formula; system; theory; remark; shortest bond from adsorbate O to surface Rh [Å]; shortest bond from adsorbate C to surface Rh [Å]; longest O-C bond length within the adsorbate [Å]; O-H bond length within the adsorbate [Å]
COOH adsorbed on Rh(211) precovered with hexafluoroacetylacetonate at 1.7 per nm²; 1.78 nm² cell, hfac: hexafluoroacetylacetonate; rev-vdW-DF2; "the layer has a lower arrangement that the search missed; the search may have missed a lower arrangement of the layer"; 2.12; 1.97; 1.32; 0.99